[DFT-r2SCAN] GaAlBP3 (space group #20), in the GaAlBAs3 lattice: average nearest-neighbor distance = 2.219 angstrom, P-site bond distance averaged over the first neighbor shell = 2.116 angstrom
[DFT-r2SCAN] CdPb3Te4 (space group #25), in the CdHg3Te4 lattice: average nearest-neighbor distance = 2.863 angstrom, average of the 4 shortest interatomic distances from the Pb site = 3.008 angstrom